Simulation summary

formula & space group & case & method & remark & result \\
\hline
TaWMo2P4 & Cm & neutral interstitial P (P_i), 24-site supercell, all Δμ = 0 relative to the elemental phases & DFT-PBE & - & formation enthalpy 4.6 eV \\
Sr2ZrSnO6 & I4/m & - & HSE06@PBE & - & calculated smallest valence-to-conduction band gap at the same k-point 5.697 eV \\
Fe4Mn2CoPt & P4/mmm & - & DFT-PBE & - & heat of formation 0.0 eV per atom \\
ordered ZnS0.5Se0.5 & Pmc21 & - & HSE06@PBE & - & calculated E_gap 2.6 eV \\
Ru & - & (10-10) surface, film thickness 11.8 Å & DFT-PBE & - & average DOS within approximately ±0.2 eV of the Fermi level 1.188 states/eV per atom \\
NaLiNb2O6 & R3 & - & MACE-MPA-0 (machine-learned potential) & - & volume 12 Å³ per atom \\
MoW2S6 & - & neutral Mo vacancy in a sheet, 36-atom cell, from the pure elements & DFT-PBE & - & formation enthalpy 6.7 eV \\
GaBi & P4/nmm & - & DFT-PBEsol & - & volume 26 Å³ per atom \\
Cs2AgInCl6 double perovskite & - & substitutional Zn on the In site (Zn_In), 1/4 substitution & DFT-PBEsol & doubtful & net spin magnetic moment per cell 0.452 Bohr magnetons; largest single-site spin moment (m_max) 0.079 Bohr magnetons \\
Na2PS3 & C2/m & (110) surface, film thickness 5.6 Å & LAK & doubtful: it includes the strain energy of another functional's geometry & surface energy per unit area 0.2 J m⁻² \\
ordered PbSi1.5Ge2.5 & C2 & - & DFT-PBEsol & - & average DOS within approximately ±0.4 eV of the Fermi level 0.070 states/eV per atom \\
WMoTe4 & P-3m1 & neutral Te interstitial, 36-atom cell, from the pure elements & rev-vdW-DF2 & - & formation enthalpy 2.0 eV \\